DFT results

Calculations on a pair made of a Be atom occupying a Ga lattice site and a Li atom occupying a Ga lattice site in beta-Ga2O3 (charge -2, spin 1/2, on the Ga site with 4 O at a mean 1.84 Å and the Ga site with 6 O at a mean 2.00 Å, about C1 symmetry, nucleus: Li with 6 O at 1.97 to 2.29 Å, part of the defect, 2.26 Å from the atom with the most spin) with HSE06 yield an isotropic HFCC of ⁷Li of -1.18 MHz, a dipolar HFCC A_dip of ⁷Li (A∥ = A_iso + 2A_dip) of 1.96 MHz, a ⁷Li quadrupole coupling constant (QCC) of -0.10 MHz and a Voronoi spin population of the atom of -0.003 electrons. With DD-PBE0 on HSE06 geometries, we obtain for a pair made of a Li atom occupying an Al lattice site and a Sc atom occupying an Al lattice site in wurtzite AlN (space group P63mc, #186) (charge 0, spin 1, about Cs symmetry, nucleus: Li with 4 N at 1.91 to 2.16 Å, part of the defect, 2.15 Å from the atom with the most spin) an isotropic HFCC of ⁷Li of -4.52 MHz, a dipolar HFCC A_dip of ⁷Li (A∥ = A_iso + 2A_dip) of -1.57 MHz, a ⁷Li quadrupole coupling constant (QCC) of 0.33 MHz and a Voronoi spin population of the atom of 0.067 electrons.